At the PW91 level, tetragonal TiSi2 (space group I4/mmm, tetragonal) (remark: doubtful: it includes the strain energy of another functional's geometry) shows a ΔE relative to Fddd of 193.1 meV atom⁻¹.

At the MACE-MPA-0 (machine-learned potential) level, TaSi2 (space group Cmcm) shows a ΔE relative to Fddd of 112.3 meV atom⁻¹.